{"formula": "Mo2S3Se", "sg": "P-6m2", "case": "ordered P-6m2 structure with 15% unlike-atom pairs", "xc": "DFT-LDA", "remark": "doubtful: it includes the strain energy of another functional's geometry", "energy relative to the ordered P3m1 structure [meV atom⁻¹]": 2.260}
{"formula": "YInTeSe", "sg": "R3m", "xc": "r2SCAN+rVV10", "calculated energy gap [eV]": 0.20}
{"formula": "body-centered tetragonal ZnO", "xc": "rigid-ion Morse (force field)", "remark": "doubtful: it includes the strain energy of another functional's geometry", "ΔE relative to the WZ phase [meV atom⁻¹]": 29.91}
{"formula": "Ga4O", "sg": "P-43m", "xc": "GGA-PBE", "calculated energy gap [eV]": 0.00}
{"formula": "ZnSnO2", "sg": "P4/nmm", "xc": "PBE+D3(BJ)", "directionally averaged hole effective mass (harmonic mean) [m0]": 0.656}
{"formula": "sphalerite-type CdTe", "case": "(111) biaxial strain, ε = +2%", "xc": "GW (G0W0 from PBE)", "calculated smallest direct gap [eV]": 0.939, "lab value": "unstrained CdTe (F-43m): band gap 1.44 eV (298 K)"}
{"formula": "TeSnO4", "sg": "Cmmm", "xc": "GGA-PBEsol", "lattice constant a [angstrom]": 6.957, "unit-cell parameter b [angstrom]": 6.973, "cell length c [angstrom]": 3.300, "crystal density [g/cm^3]": 6.437, "nearest-neighbor distance averaged over all atoms [angstrom]": 2.098}
{"formula": "Mg4TiSnO8", "sg": "P2/m", "xc": "GGA-PBEsol", "remark": "doubtful", "electron effective mass m* [m0]": 2.16}